DFT results

Q: What does r2SCAN meta-GGA give for the (001) surface plane of Ti₂Te (C2/m, no. 12) (9.4 Å slab) (remark: doubtful: the average over energy may be far from the value at the Fermi level itself, and can even change the other way)?
A: The DOS within ~0.2 eV of E_F is 1.043 states/eV per atom.

Task: estimate the HSE06 hybrid DFT result for the (11-20) surface plane of GdCd₂ (P6/mmm, no. 191) (9.8 Å slab).
Answer: DOS within ~0.2 eV of E_F 0.673 states/eV per atom, spin polarization around the Fermi energy 20.68 % and maximum local spin moment 7.601 μB

Q: What does DFT-LDA give for Sc₆CN₂ (C2/m, no. 12)?
A: The DOS within ~0.2 eV of E_F is 0.686 states/eV per atom.

Task: estimate the HSE06 hybrid DFT result for the (11-20) surface plane of CaRuGa₂ (R-3m, no. 166) (4.2 Å slab).
Answer: DOS within ~0.2 eV of E_F 0.547 states/eV per atom

Task: estimate the PBEsol+SOC result for a slab model of the (110) surface of Mg₂AuAg (approximately 9 Å thick, with Cu on the outermost Ag sites) (remark: doubtful).
Answer: DOS within ~0.2 eV of E_F 0.351 states/eV per atom

Task: estimate the DFT (PBEsol) result for the (100) surface of TaWMo (Fmm2) (6.4 Å film).
Answer: DOS within ~0.2 eV of E_F 1.351 states/eV per atom

Task: estimate the HISS result for the (110) surface plane of CoNi₄Cu₅ (C2/m, no. 12) (10.1 Å slab).
Answer: DOS within ~0.2 eV of E_F 0.207 states/eV per atom, spin polarization around the Fermi energy 8.39 % and maximum local spin moment 1.922 μB

Q: What does DFT (PBEsol) give for copper germanium telluride (Imm2, no. 44)?
A: The DOS within ~0.2 eV of E_F is 0.180 states/eV per atom.

Q: What does HSE06 hybrid DFT give for ThRh₂B₂C (I4/mmm, no. 139)?
A: The DOS within ~0.2 eV of E_F is 0.145 states/eV per atom.

Task: estimate the DFT-LDA result for ScPd₂AgGa₂ (P-3m1, no. 164).
Answer: DOS within ~0.2 eV of E_F 0.440 states/eV per atom

Q: What does DFT (PBEsol) give for HfPd2Si2 (I4/mmm)?
A: The DOS within ~0.2 eV of E_F is 0.496 states/eV per atom.

Task: estimate the r2SCAN+SOC result for the (001) surface of W2Mo (I4/mmm) (9.4 Å film).
Answer: DOS within ~0.2 eV of E_F 1.033 states/eV per atom

Task: estimate the r2SCAN meta-GGA result for Au₃Ag (P-6m2, no. 187).
Answer: DOS within ~0.2 eV of E_F 0.280 states/eV per atom and mean Fermi speed 13.21 10⁵ m/s

Q: What does r2SCAN meta-GGA give for the (100) surface plane of CaCuP₂ (Cmcm, no. 63) (10.2 Å slab)?
A: The DOS within ~0.2 eV of E_F is 0.346 states/eV per atom.

Q: What does HSE06 hybrid DFT give for the (100) surface of CsAgBiCl6 (C2) (3.6 Å film) (remark: doubtful: the average over energy may be far from the value at the Fermi level itself, and can even change the other way)?
A: The DOS within ~0.2 eV of E_F is 0.626 states/eV per atom.

Q: What does DFT (PBEsol) give for the (010) surface plane of orthorhombic iron tetraboride (10.5 Å slab)?
A: The DOS within ~0.2 eV of E_F is 0.308 states/eV per atom.